Within PBE+D3(BJ), SrK4Se2F2 in P4/mmm, tetragonal (under uniaxial strain of +1.2% in the [001] direction) is found to have an energy relative to the unstrained cell of -0.066 meV/atom and a uniaxial stress, positive in tension of 0.052 GPa.
Within PBE+D3(BJ), In2Ga6Te3Se5 in P3m1 (+2.4% shear strain between [1-100] and [0001]) is found to have an energy relative to the unstrained cell of 0.490 meV/atom and a shear stress of 0.234 GPa.
Within PBE+D3(BJ), rhombohedral antimony ((0001) in-plane biaxial strain of -1%) is found to have an energy relative to the unstrained cell of 2.044 meV/atom and a mean in-plane stress, positive in tension of -0.999 GPa.
Within Stillinger-Weber (force field), ZnTe (zinc telluride) (under uniaxial strain of -3% in the [110] direction) is found to have an energy relative to the unstrained cell of 4.530 meV/atom and a uniaxial stress, positive in tension of -1.795 GPa.